1. OH-terminated amorphous SiO2 (4.1 OH nm⁻²), tricarbonyl(trimethylenemethane)ruthenium adsorbed on a full inhibitor layer of butanoic acid (bound by nPrCOOH + OH* → C4H7O2* + H2O; 3.4 per nm²), less one molecule per cell,, 1.45 nm² supercell, gas pressure 10 Pa: transition-state theory on rev-vdW-DF2//r2SCAN+rVV10 (remark: not checked against measurements; one patch of a glass that a learned potential made; the slab has a lower form; with estimated vibrations) lg θeq for molecular adsorption at 250 °C, with no reactions considered -9.2
2. bare Ru(0001), bis(ethylcyclopentadienyl)ruthenium adsorbed on a full inhibitor layer of trichloro(propyl)silane (bound by Si(nPr)Cl3 → SiC3H7Cl* + 2 Cl*; 1.3 per nm²), less one molecule per cell,, 1.57 nm² cell, gas at 10 Pa: transition-state theory on r2SCAN+rVV10 (remark: not checked against measurements; with estimated vibrations) lg θeq for molecular adsorption at 250 °C, with no reactions considered 0.0
3. TiN(111) + 1 ML O (next-layer N sites) + 1/3 ML H (on O), Mo(CO)6 adsorbed, 0.93 nm² supercell, gas pressure 10 Pa: transition-state theory on optB88-vdW//r2SCAN+rVV10 (remark: not checked against measurements) lg θeq for molecular adsorption at 250 °C, with no reactions considered -8.0
4. bare molybdenum(110), methoxytrimethylsilane adsorbed, 1.12 nm² supercell, gas pressure 10 Pa: transition-state theory on optB88-vdW//r2SCAN+rVV10 (remark: not checked against measurements) lg θeq for molecular adsorption at 250 °C, with no reactions considered -5.4